First-principles data

formula & space group & theory & result \\
\hline
SrRh2SnSb & #129 & r2SCAN & (ρλ)_max (worst transport axis) 25.4 ×10⁻¹⁶ Ω m² \\
Ba3ZnGa3 & #12 & r2SCAN & number of 5p electrons per barium atom in filled states 5.9; barycentre of the filled part of the Ba 5p band referenced to the Fermi energy -14.02 eV; number of 3d electrons per zinc atom in filled states 10; barycentre of the filled part of the Zn 3d band referenced to the Fermi energy -7.17 eV; number of 4s electrons per gallium atom in filled states 1.5; barycentre of the filled part of the Ga 4s band referenced to the Fermi energy -5.61 eV \\
C11H11N3O & #4 & r2SCAN+rVV10 & average QTAIM atomic volume of C 9.8 Å^3; average QTAIM atomic volume of H 5.4 Å^3; average QTAIM atomic volume of O 17.9 Å^3; average QTAIM atomic volume of N 14.6 Å^3 \\
LiBa2AlSi2 & #72 & r2SCAN & real part ε_1 of the complex permittivity for 633 nm light 14; imaginary permittivity ε″ at 633 nm 16 \\
RhIrPd2 & #160 & r2SCAN & nearest-neighbour bond length d(Rh–Ir) 2.65 Å; shortest Pd–Pd bond length 2.73 Å \\
Y2RuB6 & #55 & r2SCAN & reflectivity at 450 nm 45 %; reflectivity at 550 nm 48 %; reflectivity at 633 nm 47 %; reflectivity at 650 nm 48 % \\
La4AsP2O & Cmcm & r2SCAN+rVV10 & CIELAB lightness L* 63; color coordinate a* -2; CIELAB yellow-blue coordinate b* 1; chroma C* 2 \\
Mn4Pt15Al & P4/mmm & r2SCAN & number of 3d electrons per manganese atom in filled states 5.5; barycentre of the filled part of the Mn 3d band referenced to the Fermi energy -2.85 eV; number of 5d electrons per platinum atom in filled states 9.0; barycentre of the filled part of the Pt 5d band referenced to the Fermi energy -3.51 eV; number of 3p electrons per aluminum atom in filled states 2.1; barycentre of the filled part of the Al 3p band referenced to the Fermi energy -5.06 eV \\